Calculated properties

When MnTe (No. 36) (+1.5% uniaxial strain along [010], other dimensions held) is calculated with PBEsol (remark: doubtful), the conduction-band effective mass is 1.03 m_e.

We ran GFN1-xTB (tight binding) on AlB5N6 (No. 146) and found that its conduction-band effective mass is 2.09 m_e.

We ran LDA on TlMnF3 (Pm-3m) (+2.25% uniaxial strain along [001]) and found that its conduction-band effective mass is 0.47 m_e.

We ran rev-vdW-DF2 on S2Zr (No. 29) (+1.5% uniaxial strain along [100], other dimensions held) and found that its conduction-band effective mass is 0.78 m_e.

We ran PBE+D3(BJ) on Na2H2OSe (Pm) and found that its conduction-band effective mass is 0.35 m_e.

When Sn3CO8 (C2) is calculated with RPBE, the conduction-band effective mass is 0.34 m_e.

When a free-standing 2D crystal of SeTeW (+2% uniaxial strain in its plane, at right angles to a shortest lattice vector) is calculated with GLLB-SC, the conduction-band effective mass is 0.31 m_e.

When ordered Sc0.8Ga0.2N (No. 12) is calculated with PBEsol, the conduction-band effective mass is 0.29 m_e.

We ran PBE on CO4Sn (No. 5) and found that its conduction-band effective mass is 0.62 m_e.

We ran PBEsol on F2FeO2Sb (No. 15) (+1% biaxial strain in the (100) plane) (remark: doubtful) and found that its conduction-band effective mass is 6.27 m_e.

When GeLi2O6Te (No. 146) (+2% biaxial strain in the (0001) plane, other dimensions held) is calculated with PBE+D3(BJ), the conduction-band effective mass is 0.55 m_e.

When ordered Zr0.25Ti0.75O2 (No. 10) is calculated with PBEsol (remark: doubtful), the conduction-band effective mass is 0.86 m_e.